Within r2SCAN+rVV10, wurtzite ZnO containing 16.7 at.% magnesium relative to total cations ((0001) layer biaxially strained by -3%, one Zn40Mg8O48 quasirandom cell, no configurational averaging) is found to have a mean Bader net atomic charge on zinc of 1.28 e, a mean Bader net atomic charge on magnesium of 1.73 e and a mean Bader net atomic charge on oxygen of -1.36 e.
zinc blende ZnO with Li on 8.33% of the cation sites and In on 8.33% of the cation sites (stress-free, one quasi-random Zn40Li4In4O48 cell) was studied in r2SCAN+rVV10, where its mean Bader net atomic charge on zinc equals 1.28 e, its mean Bader net atomic charge on indium equals 1.81 e, its mean Bader net atomic charge on lithium equals 0.89 e and its mean Bader net atomic charge on oxygen equals -1.29 e.
wurtzite ZnO containing 4.17 at.% strontium relative to total cations (zero stress, one Zn46Sr2O48 special quasirandom structure (SQS)) was studied in r2SCAN+rVV10, where its mean Bader net atomic charge on zinc equals 1.28 e, its mean Bader net atomic charge on strontium equals 1.55 e and its mean Bader net atomic charge on oxygen equals -1.29 e.